Computed values

Q: What does optB88-vdW//r2SCAN+rVV10 give for butanethiol adsorbed on amorphous MoO3 with 4.1 OH per nm² (a model of molybdenum's native oxide) (1.46 nm² cell) (remark: not checked against measurements; one patch of a glass that a learned potential made)?
A: The adsorption energy for molecular (undissociated) adsorption, negative if favorable is -1.03 eV.

Task: estimate the r2SCAN ΔSCF on r2SCAN+rVV10 geometries result for a C atom (in C8H10O2Ru; bonded to 2 H, C and Ru; one of 2 alike) of reacted tricarbonyl(2,3-dimethylbutadiene)ruthenium (split into C8H10O2Ru (on W) and CO (on W)) on clean W(110) (adsorbed at a surface density of 0.88 × 10¹⁴ per cm²) (remark: not checked against measurements; other products may be lower).
Answer: initial-state part of the C 1s shift (relative to C bonded to 2 H, C and Ru in gaseous Ru(dmbd)(CO)3, after adding the adsorbate-free surface's work function) 0.76 eV

Q: What does PBEsol ΔSCF on r2SCAN+rVV10 geometries give for a surface Hf atom (bonded to 6 O; 3.3 Å below the surface's top heavy atom; one of 4 alike) of OH-terminated amorphous HfO$_2$ (6.7 OH nm⁻²) (remark: its lab check passed, but had no case like this; one small patch, and a learned potential made the glass; its calibration, in a metal, may not carry over; less sure for a transition metal in a compound)?
A: The Hf 4f7/2 photoelectron peak position on a vacuum-referenced binding-energy scale calibrated with one experimental line is 20.45 eV.

Q: What does DFT (r2SCAN) give for polar orthorhombic (Pca21) ZrO$_2$ with Cd on 6.25% of the cation sites and compensating vacancies on 3.12% of the O sites (unstressed, one Zr$_{30}$Cd$_2$O$_{62}$ SQS, +P to −P along the lowest unconstrained path located, 32 f.u. switched) (remark: not checked against measurements)?
A: The polarisation switching barrier is 31.4 meV per formula unit.

Task: estimate the LAK with a full core hole on r2SCAN geometries result for an O atom (neighbours Zn at 1.89 Å (which has 4 O), Zn at 1.98 Å (4 O), In at 2.08 Å (6 O), In at 2.32 Å (6 O)) in amorphous In-Ga-Zn oxide (In:Ga:Zn = 5:1:3) (defect-free, quenched sample 3, 1 eV broadening, energy scale calibrated to ZnO's measured peak) (remark: such values missed their lab check; a learned potential made the glass).
Answer: oxygen K-edge photoabsorption onset (defined by σ reaching 0.25 Mb) 531.54 eV, center of gravity of the O K-edge absorption from 528 to 548 eV 538.72 eV, O K-edge XANES peak energy (peak 1 of 4) 533.8 eV, position of the 2nd of 4 oxygen K-edge absorption peaks 535.9 eV, energy of the 3rd of 4 peaks in the O K-edge XAS spectrum 539.8 eV and E$_{peak}$ (O K-edge XAS, peak 4 of 4) 544.9 eV

Task: estimate the DFT (r2SCAN) result for wurtzite AlN containing 8.33 at.% yttrium relative to total cations (zero stress, one Al$_{44}$Y$_4$N$_{48}$ special quasirandom structure (SQS), single-domain) (remark: not checked against measurements).
Answer: piezoelectric modulus e$_{33}$ 1.66 C m⁻², piezoelectric modulus e$_{31}$ -0.64 C m⁻², piezoelectric modulus e$_{15}$ -0.33 C m⁻² and clamped-film piezoelectric coefficient e$_{31}$,f -1.21 C m⁻²

Q: What does PBEsol on r2SCAN geometries give for substitutional Li solute on the Zr site at the (0001) deformation fault (I2) in Zr (zirconium) [P6$_3$/mmc, #194] (remark: not checked against measurements)?
A: The segregation energy at the site closest to the fault plane (negative = bound) is 0.064 eV and the segregation energy at the lowest-energy site near the fault (negative = bound) is -0.062 eV.

Q: What does PW6B95-D3(BJ)//ωB97X-D3(BJ) give for the product complex of the gas-phase protolysis CoCp(CO)2 + HCl → CoCl(CO)2 + CpH (spin-zero state) (remark: not checked against measurements)?
A: The H$_{rel}$ (298 K, separated reactants as zero) is 23.0 kJ mol⁻¹.

Q: What does DFT (r2SCAN) give for an O atom (neighbours Zn at 1.97 Å (which has 3 O), Ga at 1.98 Å (5 O), Ga at 2.02 Å (5 O), In at 2.07 Å (5 O); 2.6 Å from the defect) at an O vacancy (charge +1; the missing O was bonded to 3 In and 1 Zn; nearest metals Zn at 1.8 Å, In at 2.2 Å, In at 2.4 Å, In at 2.5 Å and Zn at 3.0 Å) in amorphous InGaZnO4 (remark: a learned potential made the glass; this form is never the stable one in HSE06)?
A: The s contribution to the local spin moment in the PAW sphere is 0.005 electrons and the p-projected spin density integrated over the atomic PAW sphere is 0.039 electrons.

Q: What does rev-vdW-DF2 give for atomic Cl adsorbed on Mo(321) precovered with 7.2 Cl per nm² (1.11 nm² cell)?
A: The shortest adsorbate-to-substrate Cl–Mo bond distance is 2.46 Å.

Task: estimate the r2SCAN+rVV10 result for titanium-doped Hf$_{0.5}$Zr$_{0.5}$O$_2$ in the polar Pca2_1 phase, Ti on 6.25% of cation sites ((001)-oriented film at -1% epitaxial strain, biaxial, one Hf$_{15}$Zr$_{15}$Ti$_2$O$_{64}$ special quasirandom structure, uniform switching through the t-phase).
Answer: mean distance moved by the anions relative to the cations 0.589 Å and effective charge of an anion over its travel -2.00 e

Task: estimate the ωB97M-V//r2SCAN+rVV10 result for the etch step (*Ge)(*GeH)(*Si)SiH + HF(g) → (*Ge)(*GeH)(*Si)SiF + H2(g) (HF replacing H) on (100)-(2×1) Si$_{0.5}$Ge$_{0.5}$ with one H on each dimer atom (site with one Si atom initially bonded to one H (1.49 Å), one Si (2.36 Å) and two Ge (2.40, 2.45 Å), 1.22 nm² surface cell) (remark: r2SCAN+rVV10 missed its lab check on barriers; one random arrangement of the alloy).
Answer: forward activation barrier starting from the adsorbed reactant 1.49 eV, ΔE$_{TS}$ (relative to the separated reactants) 1.28 eV, reverse reaction barrier with the products still adsorbed 2.30 eV and effective barrier including desorption, defined as the largest rise from any state to a later state 1.49 eV

Q: What does r2SCAN+rVV10 give for the reaction (O)2AlEt* + H2O → (O)2Al(OH)* + C2H6 (co-reactant's ligand exchange; following O-H* + AlEt3 → O-AlEt2* + C2H6 and then O-H* + O-AlEt2* → (O)2AlEt* + C2H6; the grafted Al is bonded to one Al, two O and one OH of the surface) on hydroxyl-terminated α-Al$_2$O$_3$(0001), 15.3 bridging OH per nm² (A = 1.37 nm² per surface cell) (remark: this method missed its lab check on barriers; a higher saddle may lie on the way; the saddle covers only a later part of the step)?
A: The surface reaction barrier from the adsorbed reactant, E$_{act}$ is 0.68 eV, the energy of the transition state above the separated reactants is -0.01 eV and the reverse activation barrier measured from the adsorbed final state is 1.31 eV.

Task: estimate the PBE0-D3(BJ)//ωB97X-D3(BJ) result for the gas-phase dissociative ionization e⁻ + Si3Cl8 → SiCl3SiClSiCl3 + Cl⁺ + 2 e⁻ (parent molecule: octachlorotrisilane) (remark: not checked against measurements).
Answer: thermodynamic threshold energy at 0 K 17.35 eV

Q: What does DFT (r2SCAN) give for diamond-structure Ge (Fd-3m) in which Sb replaces 1.85% of the atoms (N_Sb = 8.1×10²⁰ cm⁻³) (periodic neutral impurities, r2SCAN lattice of the undoped host, spin-orbit coupling neglected, conduction band minimum taken at the L point) (remark: not checked against measurements; the sampled k-points may miss some valleys)?
A: The Fermi energy measured from the bottom of the conduction band is 0.424 eV.

Q: What does B2GP-PLYP-D3(BJ)//ωB97X-D3(BJ) give for gaseous ZrCl(NH2)3 (name: triamidochlorozirconium) (remark: not checked against measurements; the ion is at best metastable)?
A: The vertical photodetachment energy of the anion is 0.88 eV.

Q: What does DFT-LDA give for wurtzite Al$_{0.67}$Sc$_{0.33}$N containing 8.33 at.% lanthanum relative to total cations ((0001) film, equibiaxial strain +3%, one SQS realization (Al$_{28}$Sc$_{16}$La$_4$N$_{48}$), lowest unconstrained path found for polarization switching in 48 f.u.) (remark: not checked against measurements)?
A: The polarisation switching barrier is 37.0 meV per formula unit.

Task: estimate the binary-encounter-Bethe (BEB) theory on Hartree-Fock orbitals with an ωB97M-V threshold result for gaseous WFCl3 (name: trichlorofluorotungsten) (remark: not checked against measurements; Hartree-Fock's electronic state may differ from DFT's).
Answer: total electron impact ionisation cross-section at 10 eV 0.207 Å², total electron impact ionisation cross-section at 12 eV 0.509 Å², total electron impact ionisation cross-section at 15 eV 1.42 Å², total electron impact ionisation cross-section at 20 eV 4.55 Å², total electron impact ionisation cross-section at 30 eV 9.05 Å² and total electron impact ionisation cross-section at 50 eV 12.9 Å²

Task: estimate the ωB97M-V with measured sublimation enthalpies result for the reaction Ir(acac)3(g) + 9/2 Zn(C2H5)2(g) → Ir(s) + 9/2 Zn(g) + 27/2 C2H4(g) + 6 CO(g) + 6 H2(g) (acac: acetylacetonate) (remark: this method missed its lab check).
Answer: ΔH(298 K) of reaction 16.07 eV

Task: estimate the RPBE on r2SCAN+rVV10 geometries result for an Bi atom adsorbed on free-standing graphene containing a divacancy with 4 O-for-C substitutions around its edge (remark: not checked against measurements; assumes that the spin changes freely).
Answer: barrier to cross the sheet from its landing position 2.59 eV

Q: What does rev-vdW-DF2//r2SCAN+rVV10 give for TiCl$_4$ on F/H-terminated AlN(10$\bar{1}$0) (one F atop every surface Al, one H atop every surface N) (molecular adsorbate, areal density 1.08 nm⁻²) (remark: not checked against measurements)?
A: The adsorption energy, defined as E(adsorbate/surface) − E(surface) − E(free adsorbate) is -0.61 eV.

Q: What does r2SCAN on HSE06 geometries give for Cu at the Zn position adjacent to a Zn monovacancy in zincite (zinc oxide) (charge +1, spin 2, about C1 symmetry, nucleus: O with 3 Zn at 2.00 to 2.02 Å, 3.87 Å from the atom with the most spin) (remark: the ground state is unsure; sensitive to the k-mesh; in a test radical the isotropic part was over 25% off the all-electron value)?
A: The ¹⁷O A$_{iso}$ is -18.3 MHz and the ¹⁷O anisotropic HFCC A$_{aniso}$ (A∥ = A$_{iso}$ + 2A_aniso) is -22.1 MHz.

Task: estimate the transition-state theory on r2SCAN on r2SCAN+rVV10 geometries result for one N2 molecule in amorphous Si2N2O (remark: not checked against measurements; a learned potential made the glass; for the intact gas, which may also react with the glass; uncertain by an order of magnitude or more; a real film may be far more permeable).
Answer: base-10 logarithm of the dilute-gas permeability P in mol/(m s Pa) at 25 °C, median across 5 cells -96.7, base-10 logarithm of the dilute-gas permeability P in mol/(m s Pa) at 200 °C, median across 5 cells -66.6, base-10 logarithm of the dilute-gas permeability P in mol/(m s Pa) at 400 °C, median across 5 cells -51.4 and base-10 logarithm of the dilute-gas permeability P in mol/(m s Pa) at 900 °C, median across 5 cells -35.9

Task: estimate the DFT (r2SCAN) result for B at the Ga position adjacent to F at the N position in α-gallium nitride (in the q = +2 charge state).
Answer: average Bader charge of 3 N atoms 2.1 Å from the defect center -1.82 e, average Bader charge of 3 Ga atoms 2.8 Å from the defect center 1.65 e, Bader charge on a single Ga atom at 2.9 Å from the defect centre 1.63 e, Bader charge on a single N atom at 3.3 Å from the defect centre -1.60 e, average Bader charge of 2 Ga atoms 3.7 Å from the defect center 1.61 e and average Bader charge of 2 N atoms 3.9 Å from the defect center -1.60 e

Task: estimate the HSE06 on r2SCAN geometries result for an In atom (bonded to 6 O at 2.06 to 2.61 Å) in amorphous In-Ga-Zn-O (In:Ga:Zn = 1:2:1) (melt-quench model no. 1, without defects) (remark: such values missed their lab check, which had only other elements; a learned potential made the glass).
Answer: ¹¹⁵In NQCC (C_Q) 238 MHz

Task: estimate the ωB97M-V/SMD//B3LYP-D4 result for the hydrolysis of the Si–C bond in Si(CH$_2$SiH$_3$)F$_2$-CH$_2$SiH$_3$ (a cluster model of SiC or SiCO) by water in aqueous solution (neat H₂O, direct path not via an adduct, 3 added explicit H₂O) (remark: this method missed its lab check).
Answer: free energy of activation ΔG$_{act}$ (25 °C, max. rise from reactants or any prior minimum) 170.2 kJ mol⁻¹ and per-bond log10 TST rate (rate in s⁻¹) in water alone at T = 25 °C -17.0

Q: What does CCSD(T)//ωB97X-D3(BJ) give for the gas-phase dissociation BHI → BH + I (remark: not checked against measurements)?
A: The BDE at 0 K is 2.66 eV.

Task: estimate the DFT (r2SCAN) result for interstitial H in a non-crystalline In-Ga-Zn mixed oxide (In:Ga:Zn = 1:1:2 by moles of metal) (sample #6 (162 atoms), Fermi level at the CBM, relative to ½H$_2$) (remark: a learned potential made the glass; not checked against measurements; includes a lasting rearrangement of the glass).
Answer: formation energy E$_f$ at the most favorable site for OH with two neighboring trapped electrons at charge -1 0.27 eV

Task: estimate the DFT (r2SCAN) result for Se on Si's site next to interstitial O in diamond cubic Si [Fd-3m] (net spin 1 μB at charge +1 and 0 μB at charge 0) (remark: such barriers missed their lab check, and real ones can be far lower).
Answer: Marcus barrier for electron capture in charge state +1 0.26 eV

Task: estimate the CCSD(T)//ωB97X-D3(BJ) result for the gas-phase ion-pair formation e⁻ + AcOEt → OAc⁻ + C2H5⁺ + e⁻ (parent molecule: ethyl acetate) (remark: not checked against measurements).
Answer: thermodynamic threshold energy at 0 K 8.66 eV

Q: What does PBEsol on rescaled r2SCAN geometries give for interstitial H (H$_{\mathrm{i}}$) diffusion in IrSi (iridium monosilicide) [Pnma, #62] (remark: not checked against measurements)?
A: The E$_m$ (3D diffusion, without ZPE) is 0.44 eV and the activation energy for three-dimensional migration including r2SCAN zero-point energy is 0.49 eV.

Task: estimate the harmonic transition-state theory on r2SCAN+rVV10//rev-vdW-DF2 result for Rh(CH$_2$CHCH$_2$)* → Rh* + CH$_2$CHCH$_2$* on the Rh(211) surface (remark: the same calculation in rev-vdW-DF2 missed its lab check on barriers; no saddle was found on the path; the slab's lower magnetic state isn't used).
Answer: log₁₀ of the forward rate constant k$_f$ (s⁻¹) at 200 °C 12.2, log₁₀ of the forward rate constant k$_f$ (s⁻¹) at 300 °C 12.5, log₁₀ of the forward rate constant k$_f$ (s⁻¹) at 400 °C 12.7 and log10 of the site-normalized backward rate constant in s⁻¹ at unit coverages, 300 °C 11.5